First-principles data

LDA on r2SCAN+rVV10 geometries run on isolated slab of 6 cation layers cleaved from bulk brookite TiO2 parallel to (001), indexed on a 9.2 × 5.4 × 5.1 Å cell, with 1 × (3 O replaced by 2 N) on each face per 50 Å² cell (remark: not checked against measurements; these methods wrongly put other TiO2 phases below rutile) finished: energy with respect to rutile-structured (P42/mnm) bulk and isolated gas-phase NH3 and H2O at 0 K = 662.8 meV per cation, bulk energy difference ΔE (parent crystal minus P42/mnm rutile) = -31.7 meV per cation